Simulation summary

Q: What does HSE06 hybrid DFT give for a (100) film of Ca₂Cu₂Ga (thickness ≈ 8 Å, Mg substituted for the outermost Ca)?
A: The workfunction is 4.16 eV.

Q: What does r2SCAN+SOC give for the (100) surface of Mg2Pd2In3 (C2/m) (9.1 Å film)?
A: The workfunction is 3.95 eV.

Task: estimate the r2SCAN+SOC result for a (001)-oriented surface of Hf₂Zr₂Nb₃N₇ (C2/m, No. 12) (14.0 Å thick film).
Answer: workfunction 2.62 eV

Task: estimate the HSE06 hybrid DFT result for a (001)-oriented surface of TiAgIn (C2/m, No. 12) (9.6 Å thick film) (remark: doubtful: a label or description may not fit the structure that was computed).
Answer: workfunction 4.32 eV

Q: What does DFT (PBEsol) give for a (010)-oriented surface of HfZr₂Rh₂NiAl₃ (Amm2, No. 38) (18.2 Å thick film)?
A: The workfunction is 3.89 eV.

Task: estimate the r2SCAN-L result for a (110)-oriented surface of WNi₃Zn₂ (P4/mmm, No. 123) (5.6 Å thick film).
Answer: workfunction 4.50 eV

Q: What does HISS give for a (101̄0)-oriented surface of Y₃PdIn₂Al₃ (P6̄2m, No. 189) (12.3 Å thick film)?
A: The workfunction is 3.59 eV.

Q: What does DFT (PBEsol) give for a (110) film of Sr₂MgAu (thickness ≈ 8 Å, indices referred to the ordered cell, Cu substituted for the outermost Au)?
A: The workfunction is 2.65 eV.

Q: What does r2SCAN meta-GGA give for the (100) surface of HfRuSi (Pnma) (6.4 Å film)?
A: The workfunction is 4.67 eV.

Task: estimate the rev-vdW-DF2 result for a (110) film of ZnAl₃ (~8 Å thick ({100} of the parent cubic lattice), outermost Al replaced by Cd).
Answer: workfunction 4.34 eV

Task: estimate the TM result for a (100)-oriented surface of CaZnGa₃ (I4̄m2, No. 119) (8.3 Å thick film).
Answer: workfunction 3.89 eV

Q: What does DFT-LDA give for a (101)-oriented surface of Ti₅Sb₃ (I4/mcm, No. 140) (7.2 Å thick film)?
A: The workfunction is 3.87 eV.

Task: estimate the mBEEF result for the (100) surface of La2Pd2Te (P4/mbm) (3.9 Å film).
Answer: workfunction 3.44 eV

Q: What does DFT (PBEsol) give for a (101̄0)-oriented surface of Zr₆GaBi₂ (P6̄2m, No. 189) (6.6 Å thick film)?
A: The workfunction is 3.80 eV.

Task: estimate the r2SCAN meta-GGA result for a (001)-oriented surface of RuAsSe (P2₁/c, No. 14) (11.3 Å thick film) (remark: doubtful).
Answer: workfunction 4.93 eV

Q: What does rev-vdW-DF2 give for the (10-10) surface of ZrOsAs (P-62m) (5.7 Å film)?
A: The workfunction is 4.03 eV.